Calculations on the wet-etch reaction in which aqueous OH⁻ breaks the Si-Si bond of silicon modeled as a Si(OH)3-SiH3 cluster (4 further explicit waters, etchant at 1 mol/L, associative path) with ωB97M-V/SMD//B3LYP-D4 (remark: this method missed its lab check) yield a Gibbs energy barrier at 25 °C (largest rise from the reactants or any minimum reached first) of 52.4 kJ/mol, a log10 of the Eyring rate per bond in s⁻¹ (25 °C, 1 mol/L of etchant) of 3.6 and a log10 of the second-order Eyring rate constant per bond in L mol⁻¹ s⁻¹ (25 °C, dilute limit) of 7.5.